DFT results

We ran rVV10 on Hf2TiSe6 [P-3m1] and found that its bulk modulus B is 36 GPa. When C4 Hf1 Nb3 [Pm$\bar{3}$m] is calculated with SevenNet-0 (machine-learned potential), the bulk modulus B is 291 GPa. When C2 F4 Lu1 Sc3 [Cm] is calculated with rVV10, the bulk modulus B is 60 GPa. We ran PBEsol on Al2 Cu1 Pt1 [Fm$\bar{3}$m] and found that its bulk modulus B is 170 GPa.